First-principles data

BEEF-vdW on rev-vdW-DF2 geometries gives an ordered monolayer of the carboxylic acid C7HF5O2 (R-COOH → RCOO* + ½ H2, R = pentafluorophenyl) on bare Ni(111) substrate (3.21 molecules per nm², 2 per cell) (remark: not checked against measurements; uncertain by about 0.2 μB) a change in slab spin moment due to the molecular overlayer (ferromagnetic state) of 0.2 μB per molecule.